Computed values

bare Mo(110) surface, surface Mo atom (bonded to 10 Mo, and to Ru of the adsorbate; level with the adsorbate-free surface's top heavy atom; one of 2 alike) beside intact adsorbed RuCp2, areal coverage of 0.89 per square nanometer by PBEsol ΔSCF on r2SCAN+rVV10 geometries (remark: its lab check passed, but had no case like this; partly dissociated, with a bond stretched by over 18%) => EB(Mo 3d5/2) (EF = 0, calibrated to one experimental line) 227.84 eV, Mo 3d5/2 relative binding energy (substrate line set to zero) -0.06 eV
CH3C/NiAl(110), Al/Ni-terminated surface, supercell area of 0.94 nm² by rev-vdW-DF2 (remark: not checked against measurements) => mean energy of formation per adsorbate from CH4(g) and H2(g) at 1.1 per nm² 2.10 eV, mean energy of formation per adsorbate from CH4(g) and H2(g) at 2.1 per nm² 2.12 eV, mean energy of formation per adsorbate from CH4(g) and H2(g) at 3.2 per nm² 2.15 eV, mean energy of formation per adsorbate from CH4(g) and H2(g) at 4.3 per nm² 2.20 eV, mean energy of formation per adsorbate from CH4(g) and H2(g) at 5.3 per nm² 2.18 eV, mean energy of formation per adsorbate from CH4(g) and H2(g) at 6.4 per nm² 2.20 eV